Simulation summary

ZnMgCaF₆ (P-31c) was studied in DFT (r2SCAN), where its electron mass (in the ab plane) equals 0.56 m_e and its electron mass (along c) equals 0.60 m_e. Within r2SCAN+rVV10, ScNaCs₂P₂ (Ibam) is found to have an electron mass (along c) of 0.32 m_e, an electron mass (along a) of 0.63 m_e and an electron mass (along b) of 1.1 m_e. Within r2SCAN+rVV10, Fr2HfS3 (Cmcm) is found to have an electron mass (along c) of 0.29 m_e, an electron mass (along a) of 4.7 m_e and an electron mass (along b) of 22 m_e. Within r2SCAN+U, Mg3Mn3O4(BO3)2 (P1) is found to have an electron mass (at 7° from b) of 4.0 m_e, an electron mass (at 20° from a) of 5.6 m_e and an electron mass (at 18° from the normal to the ab plane) of 17 m_e. Within r2SCAN+rVV10, Tl₂NaKCl₄ (P2/m) is found to have an electron mass (along b) of 0.59 m_e, an electron mass (at 20° from the normal to the bc plane) of 0.61 m_e and an electron mass (at 20° from c) of 1.2 m_e. Within r2SCAN+U, VLaF₅ (C2/c) is found to have an electron mass (along c) of 26 m_e. IrCaO₄ (Pc) was studied in DFT (r2SCAN), where its electron mass (at 8° from c) equals 1.4 m_e, its electron mass (along b) equals 2.0 m_e and its electron mass (at 8° from the normal to the bc plane) equals 5.6 m_e. Within r2SCAN+rVV10, In₂Ca₃Cl₈ (C2/m) is found to have an electron mass (along b) of 2.0 m_e, an electron mass (at 5° from c) of 2.0 m_e and an electron mass (at 5° from the normal to the bc plane) of 4.2 m_e. Within DFT (r2SCAN), NaCuPaSe3 (Cmcm) is found to have an electron mass (along a) of 2.6 m_e, an electron mass (along b) of 9.7 m_e and an electron mass (along c) of 13 m_e. EuCaRb₂P₂ (P-4m2) was studied in r2SCAN+rVV10, where its electron mass (in the ab plane) equals 0.40 m_e and its electron mass (along c) equals 0.64 m_e. Within DFT (r2SCAN), Ca3In2N4 (C2/c) is found to have an electron mass (at 12° from the normal to the ab plane) of 0.18 m_e and an electron mass (across that direction) of 0.25 m_e. Within r2SCAN+rVV10, BiSeAt (P3m1) is found to have an electron mass (in the ab plane) of 0.46 m_e and an electron mass (along c) of 0.91 m_e. Cs3Pb2P7O21 (P-1) was studied in DFT (r2SCAN), where its electron mass (at 3° from b) equals 1.8 m_e, its electron mass (at 15° from the normal to the bc plane) equals 4.4 m_e and its electron mass (at 9° from the normal to the ab plane) equals 13 m_e. Zr2NiRuBi2 (I-42d) was studied in DFT (r2SCAN), where its electron mass (in the ab plane) equals 0.61 m_e and its electron mass (along c) equals 1.2 m_e. Within DFT (r2SCAN), Al₂Na₂SiS₆ (Cc) is found to have an electron mass (at 9° from the normal to the ab plane) of 0.50 m_e, an electron mass (along b) of 0.62 m_e and an electron mass (at 9° from a) of 0.70 m_e. CuCs₂P (Cmcm) was studied in r2SCAN+rVV10, where its electron mass (along b) equals 0.29 m_e, its electron mass (along a) equals 0.49 m_e and its electron mass (along c) equals 0.51 m_e.